First-principles data

Task: estimate the r2SCAN+rVV10 result for Ga3O4 (Fd-3m).
Answer: volume 10.8 Å³ per atom

Task: estimate the GGA-PBE result for ordered Si0.5Sn0.5 (P3m1) (remark: doubtful: it includes the strain energy of another functional's geometry).
Answer: formation energy 0.19 eV per atom

Task: estimate the GGA-PBEsol result for AlRh4SbZr2 (R-3m).
Answer: lowest optical phonon at the zone centre (negative if imaginary) 55.48 cm⁻¹

Q: What does rev-vdW-DF2 give for CPtSiSn (P3m1) (under 6 GPa pressure)?
A: The theoretical band gap is 0.00 eV.

Q: What does GGA-PBEsol give for TlGaPAs (Pmm2)?
A: The lattice constant a is 4.081 Å, the lattice constant b is 4.123 Å, the lattice constant c is 5.884 Å, the density is 6.374 g/cm³, the mean distance to the nearest neighbour is 2.466 Å and the shortest distance from Tl to its first shell of neighbours is 2.587 Å.

Task: estimate the GGA-PBE result for ordered Ga0.5Al0.5P0.5Sb0.5 (P3m1).
Answer: formation energy -0.24 eV per atom

Task: estimate the rSCAN result for CCaGeO (P3m1).
Answer: volume 17.1 Å³ per atom

Task: estimate the SCAN result for Al2CNTi4 (P-3m1).
Answer: density of states within about 0.2 eV of the Fermi level 0.423 states/eV per atom

Task: estimate the PET-MAD-S 1.6 (machine-learned potential) result for BiInS2 (P-6m2).
Answer: formation energy -0.16 eV per atom

Q: What does GGA-PBEsol give for spinel magnesium indate?
A: The theoretical smallest direct gap is 1.752 eV.

Task: estimate the PW91 result for cubic rubidium cadmium trichloride (fixed CsCdCl3 cell).
Answer: bulk modulus 27 GPa

Task: estimate the GGA-PBEsol result for Hf3TiO8 (C222) (remark: doubtful).
Answer: hole mass (harmonic mean over directions) 2.831 m_e